According to r²SCAN + T-matrix and Boltzmann transport, Cl incorporated on the C sublattice in 3C-SiC (F-43m) (1×10²⁰ cm⁻³ of defects in the +3 charge state, neglecting phonon-carrier scattering) (remark: this method missed its lab check on dopants that give free carriers; the defect's scattering is probably a little low; may not be converged in the phonon mesh) has a lattice thermal conductivity at room temperature with defect scattering from force-constant changes only of 297 W/(m·K). At the r²SCAN + T-matrix and Boltzmann transport level, Ta incorporated on the Zn sublattice in zinc indium gallium oxide ZnInGaO4 (R3m) (ordered cell, q = +3, no phonon-electron scattering, n_def = 1e20 cm⁻³, isotropic average) (remark: this method missed its lab check on dopants that give free carriers; the defect's scattering is probably a little low; the real, disordered material conducts heat much less well) shows a lattice thermal conductivity at room temperature with defect scattering from force-constant changes only of 18.0 W/(m·K). At the r²SCAN + T-matrix and Boltzmann transport level, interstitial Mg in BN (F-43m) (charge +2, no free-carrier scattering, 1e20 defects/cm³) (remark: this method missed its lab check on dopants that give free carriers; the defect's scattering is probably a little low) shows a phonon thermal conductivity at room temperature including only the defect's force-constant perturbation and not its mass of 322 W/(m·K). At the PBEsol (partly with r²SCAN force constants) + T-matrix and Boltzmann transport level, Ce incorporated on the Al sublattice in aluminum nitride AlN (q = +1, defect density 1×10²⁰ cm⁻³, without phonon-carrier scattering, orientational average) (remark: the same calculation in r2SCAN missed its lab check on dopants that give free carriers; the defect's scattering is probably a little low) shows a lattice thermal conductivity at room temperature with defect scattering from force-constant changes only of 123 W/(m·K). According to PBEsol (partly with r²SCAN force constants) + T-matrix and Boltzmann transport, P on In's site in bixbyite In2O3 (Ia-3) (C2-symmetric In site, charge +2, no free-carrier scattering, 1e20 defects/cm³) (remark: the same calculation in r2SCAN missed its lab check on dopants that give free carriers; the defect's scattering is probably a little low) has a κ_lat at room temperature with boundary scattering (L = 20 nm) of 2.74 W/(m·K), a κ_lat at room temperature with boundary scattering (L = 100 nm) of 3.94 W/(m·K) and a κ_lat at room temperature with boundary scattering (L = 1000 nm) of 6.12 W/(m·K). According to PBEsol (partly with r²SCAN force constants) + T-matrix and Boltzmann transport, P incorporated on the O sublattice in magnesium oxide MgO (1×10²⁰ cm⁻³ of defects in the -1 charge state, neglecting phonon-carrier scattering) (remark: the same calculation in r2SCAN missed its lab check on dopants that give free carriers; the defect's scattering is probably a little low) has a lattice thermal conductivity at room temperature with defect scattering from force-constant changes only of 37.8 W/(m·K). According to r²SCAN + T-matrix and Boltzmann transport, interstitial Si in aluminum arsenide AlAs (q = +2, no scattering by free electrons or holes) (remark: this method missed its lab check on dopants that give free carriers; the defect's scattering is probably a little low) has a lattice contribution to the thermal conductivity at room temperature with 1 × 10¹⁷ defects per cm³ of 99.8 W/(m·K), a lattice thermal conductivity at room temperature for a defect concentration of 1 × 10¹⁸ cm⁻³ of 94.1 W/(m·K), a lattice thermal conductivity κl (300 K, 1e19 defects/cm³) of 68.2 W/(m·K), a phonon thermal conductivity at room temperature and a defect density of 1 × 10²⁰ cm⁻³ of 28.0 W/(m·K) and a κ_lat(300 K) at a defect concentration of 1×10²¹ cm⁻³ of 10.0 W/(m·K). According to HSE06 (partly with r²SCAN force constants) + T-matrix and Boltzmann transport, Ag incorporated on the Ga sublattice in gallium arsenide GaAs (1×10²⁰ cm⁻³ of defects in the -2 charge state, neglecting phonon-carrier scattering) (remark: the same calculation in r2SCAN missed its lab check on dopants that give free carriers; the defect's scattering is probably a little low) has a κ_lat at room temperature with boundary scattering (L = 20 nm) of 5.53 W/(m·K), a κ_lat at room temperature with boundary scattering (L = 100 nm) of 10.6 W/(m·K) and a κ_lat at room temperature with boundary scattering (L = 1000 nm) of 17.8 W/(m·K). At the HSE06 (partly with r²SCAN force constants) + Boltzmann transport (3- and 4-phonon scattering) level, beta-Si3N4 (P63/m) (directionally averaged) (remark: the same calculation in r2SCAN missed its lab check; this method makes the pure crystal's conductivity far too high) shows a lattice thermal conductivity at room temperature without isotope scattering of 215 W/(m·K). According to r²SCAN + T-matrix and Boltzmann transport, interstitial Pt in diamond cubic Si (Fd-3m) (neutral, 1e20 defects/cm³) (remark: this method missed its lab check; rough, as an atom is too loosely held to be harmonic) has a κ_lat at room temperature with boundary scattering (L = 20 nm) of 12.5 W/(m·K), a κ_lat at room temperature with boundary scattering (L = 100 nm) of 22.6 W/(m·K) and a κ_lat at room temperature with boundary scattering (L = 1000 nm) of 31.7 W/(m·K). According to r²SCAN + T-matrix and Boltzmann transport, substitutional Zr in C (Fd-3m) (charge state q = 0) (remark: this method missed its lab check) has a lattice contribution to the thermal conductivity at room temperature with 1 × 10¹⁷ defects per cm³ of 2310 W/(m·K), a lattice thermal conductivity at room temperature for a defect concentration of 1 × 10¹⁸ cm⁻³ of 2110 W/(m·K), a lattice thermal conductivity κl (300 K, 1e19 defects/cm³) of 1320 W/(m·K) and a phonon thermal conductivity at room temperature and a defect density of 1 × 10²⁰ cm⁻³ of 409 W/(m·K). According to HSE06 (partly with r²SCAN force constants) + T-matrix and Boltzmann transport, Ta incorporated on the Ga sublattice in monoclinic Ga2O3 (octahedral Ga site, +2 charge state, phonon-carrier scattering neglected, defect concentration 1×10²⁰ cm⁻³, lattice parameters b < c < a) (remark: the same calculation in r2SCAN missed its lab check on dopants that give free carriers; the defect's scattering is probably a little low) has a κph (∥ a, 300 K) of 9.56 W/(m·K), a κL along b at room temperature of 14.9 W/(m·K) and a lattice thermal conductivity perpendicular to the ab plane at room temperature of 12.5 W/(m·K).